Computed values

* hydroxylated m-ZrO$_2$($\bar{1}$11) slab with 4.5 bridge-bonded OH per nm² of surface, surface Zr atom (bonded to 6 O, and to C of the adsorbate; 1.8 Å below the adsorbate-free surface's top heavy atom) beside intact adsorbed AlEt3, θ = 0.75 nm⁻²: r²SCAN on r²SCAN+rVV10 geometries (remark: a bond of the surface opens; less sure, as electrons probably drifted into a level that the hole pulls down) final-state partial charge on Zr from Bader analysis, including the charge of the core hole 2.63 e